First-principles data

HfZrO4 (space group I41/a); DFT-r2SCAN; highest lattice vibrational frequency 735 cm⁻¹; frequency of the uppermost LO branch as q → 0 735 cm⁻¹; phonon band centre 363 cm⁻¹; Debye temperature from the mean phonon frequency 696 K; maximum phonon gap width Δω_max 0 cm⁻¹; zero-point energy correction 67.5 meV/atom